Relaxed structures from a DFT study of the aqueous cleavage of the Si-N bond of SiF3-N(CH3)2 (a cluster model of SiCN) by H3PO4; 3 further explicit waters

They can include metastable forms and fragments. Learned potentials proposed many of the starting structures.

The reactants' complex (2 C, 3 F, 15 H, 1 N, 7 O, 1 P and 1 Si atoms, singlet), relaxed in B3LYP-D4 in a continuum of water:
30
pbc="F F F"
C 3.364 -1.581 -0.969
N 1.895 -1.488 -1.144
C 1.209 -2.783 -0.922
Si 1.319 -0.517 -2.407
F -0.251 -0.325 -2.309
F 2.022 0.904 -2.399
F 1.575 -1.101 -3.868
O 0.275 1.586 0.124
P 0.048 0.587 1.316
O 1.3 -0.354 1.282
O -1.165 -0.34 0.924
O -0.098 1.236 2.645
O -1.912 2.485 -0.916
O -3.381 1.061 0.929
O -2.618 2.173 3.255
H 3.806 -2.3 -1.679
H 3.829 -0.596 -1.115
H 3.579 -1.918 0.056
H 0.124 -2.665 -1.042
H 1.571 -3.551 -1.625
H 1.41 -3.12 0.106
H -0.567 1.981 -0.3
H 1.512 -0.725 0.367
H -2.065 0.12 0.907
H -2.585 2.065 -0.33
H -2.03 3.441 -0.799
H -4.259 0.652 0.899
H -3.283 1.485 1.825
H -1.693 1.848 3.129
H -2.931 1.741 4.064

The products' complex (2 C, 3 F, 15 H, 1 N, 7 O, 1 P and 1 Si atoms, singlet), relaxed in B3LYP-D4 in a continuum of water:
30
pbc="F F F"
C 1.419 -1.684 -1.958
N 0.761 -0.431 -1.516
C -0.187 0.156 -2.493
Si -2.246 -1.101 0.879
F -2.65 0.4 0.393
F -3.824 -1.637 0.642
F -1.718 -2.087 -0.309
O 1.724 0.161 1.912
P 0.261 0.177 2.171
O -0.095 -0.499 3.554
O -0.339 1.627 2.291
O -0.541 -0.586 1.076
O 2.401 1.55 -0.319
O -2.279 -1.519 2.491
O 0.164 3.053 0.179
H 1.992 -1.482 -2.872
H 0.65 -2.44 -2.156
H 2.089 -2.026 -1.16
H -0.615 1.069 -2.06
H 0.356 0.394 -3.416
H -0.983 -0.57 -2.701
H 1.486 0.278 -1.275
H 1.003 2.624 -0.122
H -0.184 2.211 1.47
H -0.97 -0.967 3.481
H 0.27 -0.599 -0.619
H 2.33 1.072 0.546
H -0.477 2.883 -0.529
H -3.121 -1.862 2.827
H 3.323 1.836 -0.407

An intermediate (2 C, 3 F, 15 H, 1 N, 7 O, 1 P and 1 Si atoms, singlet), relaxed in B3LYP-D4 in a continuum of water:
30
pbc="F F F"
C -0.173 -1.669 -2.587
N 0.287 -0.734 -1.526
C 1.087 0.37 -2.122
Si -1.063 -0.175 -0.217
F -1.147 1.373 -0.867
F -2.157 0.231 1.023
F -2.305 -0.721 -1.18
O 0.308 0.211 0.8
P 0.71 0.952 2.094
O 1.396 0.075 3.078
O 1.631 2.158 1.706
O -0.619 1.608 2.675
O 0.371 -2.419 2.578
O -0.942 -1.905 0.452
O 0.545 3.483 -0.255
H 0.699 -2.031 -3.15
H -0.852 -1.142 -3.266
H -0.693 -2.518 -2.132
H 0.454 0.949 -2.804
H 1.466 1.02 -1.327
H 1.931 -0.059 -2.68
H 0.942 -1.267 -0.945
H 0.025 4.245 0.045
H 1.245 2.74 0.966
H -0.2 -2.698 3.311
H -1.428 1.221 2.268
H -0.438 -2.107 1.332
H -0.114 2.822 -0.553
H -1.747 -2.447 0.409
H 0.782 -1.566 2.872

An intermediate (2 C, 3 F, 15 H, 1 N, 7 O, 1 P and 1 Si atoms, singlet), relaxed in B3LYP-D4 in a continuum of water:
30
pbc="F F F"
C 1.362 -2.055 -0.577
N -0.033 -1.579 -0.405
C -0.987 -2.696 -0.616
Si -0.499 0.115 -1.322
F -1.514 -0.659 -2.411
F 0.81 -0.059 -2.351
F -0.854 1.649 -2
O 1.081 3.187 0.902
P 0.524 1.761 1.13
O 1.411 1.203 2.276
O -0.965 1.807 1.566
O 0.631 0.9 -0.122
O -1.813 0.275 -0.147
O 0.211 4.063 -1.326
O 0.698 -1.251 2.623
H 1.507 -2.399 -1.608
H 1.549 -2.889 0.115
H 2.058 -1.239 -0.362
H -0.746 -3.517 0.074
H -2.008 -2.348 -0.429
H -0.906 -3.055 -1.649
H 0.74 3.622 0.024
H 1.422 -1.896 2.679
H -1.513 1.18 0.893
H -0.223 3.25 -1.672
H -2.681 0.417 -0.55
H -0.498 4.719 -1.237
H -0.108 -1.332 0.59
H 0.154 -1.408 3.412
H 1.19 0.232 2.501

An intermediate (2 C, 3 F, 15 H, 1 N, 7 O, 1 P and 1 Si atoms, singlet), relaxed in B3LYP-D4 in a continuum of water:
30
pbc="F F F"
C 1.674 0.136 -2.536
N 1.103 -0.132 -1.186
C 1.943 -1.121 -0.458
Si 0.689 1.48 -0.179
F -0.309 1.89 -1.392
F 0.372 2.947 0.582
F 2.276 1.816 -0.171
O -1.471 0.814 3.025
P -1.235 0.021 1.702
O -0.903 -1.404 2.239
O -2.338 0.086 0.706
O 0.105 0.576 1.077
O -1.54 -1.416 -1.452
O -1.341 3.365 2.709
O -0.792 -3.227 0.432
H 1.771 -0.813 -3.082
H 1.012 0.81 -3.09
H 2.665 0.594 -2.427
H 2.028 -2.035 -1.061
H 2.942 -0.699 -0.294
H 1.48 -1.361 0.504
H -1.471 1.833 2.932
H -0.844 -2.148 1.532
H -2.016 -0.847 -0.801
H -2.131 -1.527 -2.211
H 0.187 -0.587 -1.348
H -0.756 3.396 1.925
H -2.181 3.755 2.416
H -1.048 -2.702 -0.368
H 0.127 -3.498 0.277
